{"formula": "Rb2(OH)Br", "sg": "P21/m", "case": "Br vacancy", "xc": "DD-RSH-CAM", "transition level above valence band (+1/0) [eV]": 5.87, "transition level below conduction band (+1/0) [eV]": 1.78, "transition level above valence band (0/-1) [eV]": 7.22, "transition level below conduction band (0/-1) [eV]": 0.43}
{"formula": "Cs3ZnH5", "sg": "I4/mcm", "case": "In on Zn's site", "xc": "r²SCAN with HSE06 band edges", "remark": "further charges may be stable", "transition level above valence band (+1/-1) [eV]": 2.67, "transition level below conduction band (+1/-1) [eV]": 1.04}
{"formula": "insoluble anhydrite (CaSO₄)", "case": "Na_{Ca} center", "xc": "r²SCAN with HSE06 band edges", "remark": "further charges may be stable", "transition level above valence band (0/-1) [eV]": 1.71, "transition level below conduction band (0/-1) [eV]": 6.38}
{"formula": "zinc-blende CdTe", "sg": "F-43m", "case": "Ag on Cd's site next to a vacancy of Cd", "xc": "r²SCAN", "remark": "Ag_Cd–v_Cd(-3) is lower with its parts further apart; Ag_Cd–v_Cd can rearrange into a lower defect", "transition level above valence band (-2/-3) [eV]": 0.86}
{"formula": "AgMgGaF6", "sg": "P-31c", "case": "Si on Ga's site", "xc": "HSE06", "transition level above valence band (+1/0) [eV]": 4.32, "transition level below conduction band (+1/0) [eV]": 0.24}
{"formula": "WO3", "sg": "P-421m", "case": "Cl on O's site, site 4e at 0.24 0.74 0.51", "xc": "HSE06", "remark": "further charges may be stable; The perfect crystal gains by a distortion that a defect or a carrier set off in another calculation, so it is probably unstable at 0 K, and these numbers are for the undistorted form", "transition level above valence band (+1/0) [eV]": 2.47, "transition level below conduction band (+1/0) [eV]": 0.01}
{"formula": "Ag₄HgGe₂S₇", "sg": "Cc, no. 9", "case": "Ge_{Hg} center", "xc": "r²SCAN with HSE06 band edges", "remark": "further charges may be stable", "transition level above valence band (+2/0) [eV]": 0.68, "transition level below conduction band (+2/0) [eV]": 0.95}
{"formula": "KBaYSi2O7", "sg": "P21/c", "case": "Ba vacancy", "xc": "HSE06", "remark": "further charges may be stable", "transition level above valence band (+1/0) [eV]": 0.23, "transition level below conduction band (+1/0) [eV]": 6.25, "transition level above valence band (0/-2) [eV]": 0.98, "transition level below conduction band (0/-2) [eV]": 5.50}